First-principles data

Compound & Symmetry & Theory & Average volume per atom [Å3/atom] \\
\hline
rhombohedral Pb2SeTe & R-3m, #166 & BLYP & 35.5 \\